We ran rev-vdW-DF2 on the loss of one H atom from adsorbed Si2H6 to the Ir(111) surface, leaving SiH3SiH2* and H*, at a fluorine precoverage of 7.8 atoms per nm² (in-plane cell area 1.03 nm²) (remark: this method missed its lab check on clean surfaces' barriers; no saddle was found on the path; a reactant or product has no intact minimum; further bonds break past the saddle) and found that its top of the proposed energy profile, with the gas-phase reactant as the zero of energy is -1.00 eV.

We ran optB88-vdW//rev-vdW-DF2 on the surface reaction SiBr4_ads → SiBr3_ads + Br_ads on single-crystal Mo(110) (remark: the same calculation in rev-vdW-DF2 missed its lab check; it probably has a faster way to split; no saddle, as the path falls straight to the products; a reactant or product has no intact minimum; further bonds break past the saddle) and found that its top of the proposed energy profile, with the gas-phase reactant as the zero of energy is -3.90 eV.

We ran r2SCAN+rVV10//rev-vdW-DF2 on the reaction Zn(Me-amd)(C2H5)* → Zn(Me-amd)* + C2H5* on Ru(0001) (Me-amd: N,N'-dimethylacetamidinate) (remark: the same calculation in rev-vdW-DF2 missed its lab check; no saddle, as the path falls straight to the products; a reactant or product has no intact minimum) and found that its top of the proposed energy profile, with the gas-phase reactant as the zero of energy is -3.43 eV.

When C2H2* dissociation to 2 CH* on Rh(111) pre-covered with 4.0 C atoms/nm² (in-plane cell area 1.01 nm²) is calculated with RPBE//rev-vdW-DF2 (remark: the barrier may be far too high, as the top wasn't joined to the reactant; any barrier to entering the layer is left out; no saddle, as the path falls straight to the products), the top of the proposed energy profile, with the gas-phase reactant as the zero of energy is -1.05 eV.

We ran rev-vdW-DF2 on the surface reaction Zn(C2H5)F_ads → Zn(C2H5)_ads + F_ads on single-crystal W(110) (remark: this method missed its lab check; no saddle, as the path falls straight to the products; the top lies below the separated reactants or products) and found that its top of the proposed energy profile, with the gas-phase reactant as the zero of energy is -2.10 eV.